We ran r2SCAN+SOC on hexagonal TiAlGe [P-62m] and found that its total magnetic moment per atom is 0.18 μB per atom.
We ran DFT (LDA) on O1-NiO2 [P-3m1] (uniaxial strain ε = -0.75% along [1-100]) and found that its computed band gap E_g is 0.71 eV.
When Ga2Al2N3P [Pmm2] is calculated with DFT-PBEsol, the DOS within ~0.2 eV of E_F is 0.042 states/eV per atom, the Voigt–Reuss–Hill shear modulus is 84.12 GPa, the E_Hill is 212.9 GPa, the Hill-averaged Poisson ratio is 0.266, the estimated Vickers hardness (empirical correlation) is 12.70 GPa and the polycrystalline P-wave velocity is 7.807 km s⁻¹.
We ran TPSS on monoclinic KAuI2 [C2/m] (at the lattice parameters of TlAuI2) and found that its computed band gap E_g is 2.52 eV.
When tetragonal Ir4Ni [I4/m] is calculated with PBEsol+SOC, the computed band gap E_g is 0.00 eV.
We ran HISS on tetragonal MnFeZn4 [P4/mmm] (uniaxial strain ε = +0.8% along [100]) and found that its atomic volume is 14.6 A^3/atom.
We ran DFT-r2SCAN on tetragonal CsRbH2Cl4 [I422] and found that its total (electronic + ionic) dielectric constant is 8.1.
When cubic VSi [P213] is calculated with DFT (LDA), the atomic volume is 12.7 A^3/atom.
We ran DFT-r2SCAN on tetragonal ZrCo2As2 [I4/mmm] and found that its total magnetic moment per atom is 0.29 μB per atom.
When TaNb3N4 [Cm] is calculated with r2SCAN+rVV10, the CBM effective mass is 0.49 m_0.
When tetragonal HfMoCu [P4/nmm] is calculated with DFT-PBEsol, the C33 is 285.4 GPa, the C44 is 76.44 GPa, the Hill-averaged Poisson ratio is 0.308, the polycrystalline P-wave velocity is 4.915 km s⁻¹, the transverse acoustic velocity v_T in polycrystalline form is 2.589 km s⁻¹ and the Debye temperature from elastic constants is 343.5 K.
When monoclinic InAlP2 [C2/m] is calculated with DFT-r2SCAN, the DOS within ~0.4 eV of E_F is 0.395 states/eV per atom.
We ran DFT-r2SCAN on orthorhombic In3AlSbAs3 [Pmm2] (at the lattice parameters of In3AlSbP3) and found that its computed band gap E_g is 0.82 eV.
We ran DFT-r2SCAN on hexagonal AuAl [P63/mmc] (at the lattice parameters of AuSn) and found that its DOS within ~0.2 eV of E_F is 0.491 states/eV per atom, its average v_F is 8.979 10⁵ m/s, its orientationally averaged unscreened plasma frequency is 7.285 eV, its Drude ħω_p (ab-plane component) is 7.474 eV, its bare c-axis plasma frequency ω_p,c is 6.891 eV and its orientation-averaged ρλ product is 9.694 10⁻¹⁶ Ω m².
When rhombohedral Hg3Zn2Se5 [R3m] is calculated with SevenNet-0 (machine-learned potential), the minimum optical phonon frequency ω_min at the Γ point (imaginary modes negative) is 16.58 cm^-1.
When halite (NaCl) (biaxially strained by +2.4% in the (110) plane, cell otherwise fixed) is calculated with DFT-r2SCAN, the mean distance to the closest neighbouring atom is 2.827 angstrom, the shortest Cl–X distance (X in the first shell) is 2.827 angstrom and the maximum distance from Cl to its first-shell neighbors is 2.860 angstrom.
When TaAs2 [P6422] is calculated with HISS, the atomic volume is 16.3 A^3/atom.
We ran DFT-PBEsol on monoclinic Zr3Ti2NbN6 [C2/m] and found that its polycrystalline P-wave velocity is 8.545 km s⁻¹, its transverse acoustic velocity v_T in polycrystalline form is 4.925 km s⁻¹ and its Debye temperature from elastic constants is 735.9 K.
When tetragonal ZrIn3 [I4/mmm] (+1.2% (001) biaxial strain) is calculated with DFT (LDA), the DOS within ~0.2 eV of E_F is 0.372 states/eV per atom, the average v_F is 6.015 10⁵ m/s, the total energy per atom referenced to zero strain is 3.457 meV atom⁻¹ and the half-trace of the in-plane stress tensor (compression negative) is 2.405 GPa.
When cubic MgScIrNi [F-43m] is calculated with DFT-PBEsol, the atomic volume is 15.0 A^3/atom.
When orthorhombic Hf2ZrGa3 [Cmmm] is calculated with PET-OMat-S (machine-learned potential) (remark: without LO-TO splitting), the maximum zone-center phonon frequency (no LO-TO splitting) is 210 cm^-1.
We ran DFT-HSE06 on orthorhombic Mg2CdSc6Ga3 [Cmmm] and found that its computed band gap E_g is 0.00 eV.
We ran DFT-r2SCAN on triclinic LuMoO4Br [P-1] (remark: without LO-TO splitting) and found that its maximum zone-center phonon frequency (no LO-TO splitting) is 959 cm^-1.
When trigonal SrBi2O6 [P-31m] is calculated with DFT-r2SCAN, the formation energy is -1.52 eV atom⁻¹.